| Crystal | Case | Theory | Remark | Shortest bond length Al-O [Å] | Longest bond length Al-O [Å] |
|---|---|---|---|---|---|
| hydroxylated α-Al2O3(0001), with 15.3 bridging OH per nm² | surface Al atom (bonded to 5 O; 1.3 Å below the adsorbate-free surface's top heavy atom) beside the adsorbed product of the step OH* + CF3COOH → O2CCF3* + H2O, coverage 0.73 per nm² | r2SCAN+rVV10 | the product may have lower forms | 1.83 | 1.89 |